Calculated properties

compound	space group	case	functional	remark	result
a-InGaZnO4 (low density, 4.75 g/cc)	-	O atom (neighbours Ga at 1.83 Å (which has 4 O), Zn at 1.90 Å (3 O), In at 2.10 Å (5 O); 2.88 Å from the defect) at an O vacancy (charge +2; the missing O was bonded to 2 Ga and 1 Zn; nearest metals Ga at 2.5 Å, Ga at 2.9 Å, Zn at 3.0 Å, Ga at 3.6 Å and In at 3.8 Å)	LAK ΔSCF on r²SCAN geometries	not checked against measurements; a learned potential made the glass; without the cell's charged background, about 0.2 eV higher per unit of positive charge	XPS chemical shift ΔEb of the O 1s level relative to its mean in the defect-free film 0.72 eV
amorphous HfO2 on amorphous SiO2	-	O atom (bonded to 1 Si at 1.61 Å and 1 Ti at 1.88 Å with an angle of 140°; bonded to the added Ti; 0.2 Å into the amorphous SiO2 from the interface) at Ti on Hf's site (charge -1; spin moment 1 μB; at the interface) in a stack	HSE06 ΔSCF	atoms' shifts narrowly missed their lab check; one small model of the interface; the mean of any spin-split line; includes a wider rearrangement of the stack	change in the same atom's O 1s binding energy on introducing the defect -0.48 eV
rutile TiO2	-	gallium incorporated on the titanium sublattice, charge -1, atom: O with 2 Ti at 1.90 to 1.94 Å and 1 Ga at 1.97 Å, 2.0 Å from the defect	HSE06 ΔSCF on r²SCAN geometries	such values missed their lab check	ΔEB(O 1s) relative to the perfect crystal -0.08 eV
α-quartz SiO2	P3221	C on Si's site next to F on O's site, charge +1, atom: O with 1 C at 1.28 Å and 1 Si at 1.71 Å, 1.3 Å from the defect	HSE06 ΔSCF on r²SCAN geometries	such values missed their lab check	ΔEB(O 1s) relative to the perfect crystal 2.94 eV
SiO2 on polar-face GaN	-	O atom (bonded to 1 H at 1.03 Å, 1 Si at 1.65 Å and 1 Ga at 1.94 Å; bonded to the added H; 1.8 Å into the amorphous SiO2 from the interface at the N face (000-1) of GaN) at interstitial H (charge +1; 2.4 Å into the amorphous SiO2 from the interface at the N face (000-1) of GaN) in a stack	PBEsol ΔSCF on HSE06 geometries	atoms' shifts narrowly missed their lab check; one small model of the interface	EB − ⟨EB⟩ for O 1s (average taken inside the amorphous SiO2 without the defect) 1.60 eV; O 1s core-level shift in the initial-state approximation, relative to the average for atoms inside the amorphous SiO2 in the absence of the defect 2.13 eV; core-hole screening part of the oxygen 1s XPS peak shift from the mean position inside the defect-free amorphous SiO2 layer -0.53 eV
Si(111) with an overlayer of SiO2	-	O atom (bonded to 2 Si at 1.60 to 1.72 Å with an angle of 129°; 2.3 Å from the defect's centre; 1.0 Å into the amorphous SiO2 from the interface) at interstitial H (charge -1; 0.5 Å into the amorphous SiO2 from the interface) in a stack	PBEsol ΔSCF on HSE06 geometries	atoms' shifts narrowly missed their lab check; one small model of the interface	EB − ⟨EB⟩ for O 1s (average taken inside the amorphous SiO2 without the defect) -1.99 eV; O 1s core-level shift in the initial-state approximation, relative to the average for atoms inside the amorphous SiO2 in the absence of the defect -0.78 eV; core-hole screening part of the oxygen 1s XPS peak shift from the mean position inside the defect-free amorphous SiO2 layer -1.21 eV
amorphous multicomponent oxide with In, Ga and Zn cations in a mole ratio of 1:2:1	-	O atom (neighbours Ga at 1.81 Å (which has 4 O), Ga at 1.92 Å (5 O), In at 2.19 Å (6 O); 1.67 Å from the defect) at an O vacancy (charge +2; the missing O was bonded to 3 Ga; nearest metals Ga at 2.0 Å, Ga at 2.1 Å, Ga at 2.2 Å, Zn at 2.7 Å and Zn at 3.1 Å)	LAK ΔSCF on r²SCAN geometries	not checked against measurements; a learned potential made the glass; without the cell's charged background, about 0.2 eV higher per unit of positive charge	XPS chemical shift ΔEb of the O 1s level relative to its mean in the defect-free film 0.25 eV
amorphous multicomponent oxide with In, Ga and Zn cations in a mole ratio of 4:1:1	-	O atom (neighbours In at 2.05 Å (which has 5 O), In at 2.07 Å (5 O), In at 2.14 Å (4 O); 2.44 Å from the defect) at an O vacancy (charge 0; the missing O was bonded to 4 In; nearest metals In at 1.6 Å, In at 2.0 Å, In at 2.2 Å, In at 2.6 Å and Ga at 3.7 Å)	r²SCAN ΔSCF	not checked against measurements; a learned potential made the glass; it may ionize in a larger cell	XPS chemical shift ΔEb of the O 1s level relative to its mean in the defect-free film -0.32 eV
adsorbate-free Al (111) facet	-	O atom (in CO; bonded to C) of the adsorbed product of the step Mo(CO)6 → Mo(CO)5* + CO*, surface concentration Γ = 0.91 nm⁻²	RPBE ΔSCF on r²SCAN+rVV10 geometries	not checked against measurements; the product may have lower forms	O 1s XPS chemical shift (work function of the adsorbate-free surface added) from O bound to C in gas-phase molybdenum hexacarbonyl -3.02 eV
In-terminated InP(001)/Al2O3 heterostructure	-	O atom (bonded to 4 Al at 1.87 to 1.93 Å; 4.4 Å into the amorphous Al2O3 from the interface) in a stack	HSE06 ΔSCF	atoms' shifts narrowly missed their lab check; one small model of the interface	O 1s core-level shift with respect to the mean binding energy in the a-Al2O3 interior 0.36 eV
tetragonal TiSrO3	-	complex formed by a missing titanium atom and a hydrogen interstitial, charge -3, atom: O with 1 H at 0.98 Å, 1 Ti at 2.02 Å and 4 Sr at 2.56 to 2.85 Å, 1.0 Å from the defect	HSE06 ΔSCF on r²SCAN geometries	such values missed their lab check	oxygen 1s core-electron binding energy minus its value at the same site in the defect-free lattice 1.21 eV; O 1s binding energy minus its site-averaged value in the defect-free lattice 1.20 eV
a-InGaO (In:Ga = 3:1)	-	O atom (neighbours In at 2.11 Å (which has 4 O), In at 2.19 Å (6 O), In at 2.27 Å (6 O), In at 2.45 Å (5 O); 2.59 Å from the defect) at an O vacancy (charge +2; the missing O was bonded to 3 In; nearest metals In at 2.3 Å, In at 2.5 Å, In at 2.6 Å, In at 2.6 Å and Ga at 3.5 Å)	LAK ΔSCF on r²SCAN geometries	not checked against measurements; a learned potential made the glass; without the cell's charged background, about 0.2 eV higher per unit of positive charge	XPS chemical shift ΔEb of the O 1s level relative to its mean in the defect-free film 0.25 eV
amorphous Al2O3 film on amorphous In3GaZn2O8	-	O atom (bonded to 1 Al at 1.80 Å, 1 Ga at 1.87 Å and 1 In at 2.20 Å; 0.2 Å into the amorphous Al2O3 from the interface) in a stack	r²SCAN ΔSCF on HSE06 geometries	atoms' shifts narrowly missed their lab check; one small model of the interface; includes this model's interface dipole	O 1s core-level shift with respect to the mean binding energy in the a-In3GaZn2O8 interior 0.81 eV
metal-insulator-metal stack (monoclinic HfO2(010), Mo(110) electrodes, O excess of 5.6 atoms/nm²)	-	O atom (bonded to 2 Hf at 2.01 to 2.16 Å and 1 Mo at 2.14 Å; 2.1 Å into the monoclinic HfO2(010) from the electrode's outer plane) in a stack	PBEsol ΔSCF on r²SCAN geometries	atoms' shifts narrowly missed their lab check; one small model of the interface; the shift's zero is unsure by a few tenths of an eV	oxygen 1s binding energy minus its average over the monoclinic HfO2(010) region 3 to 5.5 Å away from the metal -0.94 eV; initial-state contribution to the O 1s core-level shift relative to the mean line position 3 to 5.5 Å from the metal in monoclinic HfO2(010) -0.46 eV; final-state contribution to the O 1s core-level shift relative to the mean line 3 to 5.5 Å from the metal in monoclinic HfO2(010) -0.48 eV
monoclinic HfO2	P21/c	complex formed by fluorine incorporated on the oxygen sublattice and a missing oxygen atom, charge +1, on the O site with 4 Hf at 2.14 to 2.25 Å and the O site with 3 Hf at 2.04 to 2.14 Å, atom: O with 4 Hf at 2.12 to 2.29 Å, 2.5 Å from the defect	r²SCAN ΔSCF	such values missed their lab check	oxygen 1s core-electron binding energy minus its value at the same site in the defect-free lattice 0.39 eV; O 1s binding energy minus its site-averaged value in the defect-free lattice 0.64 eV; initial-state O 1s binding-energy shift with respect to the corresponding site in the pristine crystal 0.48 eV; ΔEB(O 1s) due to final-state effects (vs. the same site in the pristine host) -0.09 eV
0.5 ML O(3-fold hollow)/Mo(110)-(2×1)	-	O atom (bonded to Mo, and to 2 Mo of the surface) of intact adsorbed MoO2Cl2, surface concentration Γ = 0.89 nm⁻²	PBEsol ΔSCF on r²SCAN+rVV10 geometries	not checked against measurements; partly dissociated, with a bond stretched by over 18%	O 1s CLS vs. Mo-bonded O in gas-phase MoO2Cl2 (WF of the adsorbate-free surface added) -2.41 eV
amorphous In-Ga-Zn oxide (In:Ga:Zn = 1:1:2)	-	O atom (of a hydroxyl; neighbours In at 2.12 Å (which has 5 O), In at 2.17 Å (5 O); H at 0.981 Å; 0.98 Å from the defect) at interstitial H (charge -1; as a hydroxyl; nearest metals In at 2.5 Å, In at 2.6 Å, In at 2.8 Å, Zn at 2.8 Å and Ga at 3.0 Å)	HSE06 ΔSCF on r²SCAN geometries	a learned potential made the glass; metals trap two of the electrons, and in HSE06 such forms are almost never as stable as charge +1; includes a lasting rearrangement of the glass; without the cell's charged background, about 0.2 eV higher per unit of positive charge	XPS chemical shift ΔEb of the O 1s level relative to its mean in the defect-free film 1.03 eV
amorphous multicomponent oxide with In, Ga and Zn cations in a mole ratio of 1:1:4	-	O atom (neighbours Zn at 1.94 Å (which has 4 O), Zn at 1.95 Å (4 O), Zn at 2.01 Å (4 O), Zn at 2.02 Å (3 O); 2.6 Å from the defect) at an O vacancy (charge 0; the missing O was bonded to 1 In and 3 Zn; nearest metals Zn at 1.5 Å, Zn at 1.7 Å, In at 1.9 Å, Zn at 2.5 Å and Zn at 3.6 Å)	LAK ΔSCF on r²SCAN geometries	not checked against measurements; a learned potential made the glass	XPS chemical shift ΔEb of the O 1s level relative to its mean in the defect-free film -0.15 eV
hydroxyl-covered monoclinic ZrO2(-111) with a bridging OH density of 4.5 × 10¹⁴ cm⁻²	-	O atom (in C3H5O2; bonded to C, and to Zr of the surface) of reacted EtCOOH (split into C3H5O2 (on Zr) and H (on O)), surface concentration Γ = 0.75 nm⁻²	PBEsol ΔSCF on r²SCAN+rVV10 geometries	not checked against measurements; other products may be lower	core-level O 1s binding-energy shift (relative to O bonded to C in gaseous EtCOOH) -1.89 eV
HfO2 on Ga-terminated GaAs(001)	-	O atom (bonded to 1 Ga at 1.85 Å and 2 Hf at 2.03 to 2.19 Å; 1.2 Å into the amorphous HfO2 from the interface) in a stack	HSE06 ΔSCF	atoms' shifts narrowly missed their lab check; one small model of the interface	O 1s core-level shift with respect to the mean binding energy in the a-HfO2 interior 0.06 eV
amorphous Al2O3 film on amorphous InGaZnO4	-	O atom (bonded to 3 Al at 1.83 to 1.89 Å; 2.7 Å from the defect's centre; 1.3 Å into the amorphous Al2O3 from the interface) at Sn on Ga's site with added H (charge +2; 0.5 Å into the amorphous InGaZnO4 from the interface) in a stack	HSE06 ΔSCF	atoms' shifts narrowly missed their lab check; one small model of the interface; includes a wider rearrangement of the stack; atoms move off their sites; the band offset between the layers probably has the wrong sign	EB − ⟨EB⟩ for O 1s (average taken inside the amorphous InGaZnO4 without the defect) 0.13 eV
amorphous In-Zn oxide (In:Zn = 1:5)	-	O atom (neighbours Zn at 2.02 Å (which has 5 O), Zn at 2.05 Å (5 O), In at 2.20 Å (6 O), In at 2.26 Å (5 O)), defect-free, quenched sample 2	LAK ΔSCF on r²SCAN geometries	not checked against measurements; a learned potential made the glass	XPS chemical shift ΔEb of the O 1s level relative to its mean in the defect-free film -0.22 eV
monoclinic ZrO2(010) between TiN(001) electrodes with 5.5 more O per nm²	-	O atom (bonded to 1 Ti at 1.98 Å and 2 Zr at 2.08 to 2.17 Å; 0.9 Å from the defect's centre; 2.0 Å into the monoclinic ZrO2(010) from the electrode's outer plane) at an O vacancy (2.0 Å into the monoclinic ZrO2(010) from the electrode's outer plane) in a stack	PBEsol ΔSCF on r²SCAN geometries	atoms' shifts narrowly missed their lab check; one small model of the interface; includes a wider rearrangement of the stack; atoms move off their sites; the defect has rebonded away from its first site	change in the same atom's O 1s binding energy on introducing the defect 0.34 eV; O 1s chemical shift due to initial-state effects, relative to the same atom in the defect-free system 0.21 eV; final-state contribution to the O 1s core-level shift relative to the same atom without the defect 0.13 eV
La-doped HfO2/SiO2 on Si(001)	-	O atom (bonded to 2 Hf at 1.91 to 1.97 Å with an angle of 144°; 2.3 Å into the amorphous HfO2 from the SiO2/HfO2 interface nearest the channel's upper face) in a stack	HSE06 ΔSCF	atoms' shifts narrowly missed their lab check; one small model of the interface; includes this model's interface dipole	O 1s CLS (ref. mean BE inside a-SiO2 on the upper channel surface) -2.80 eV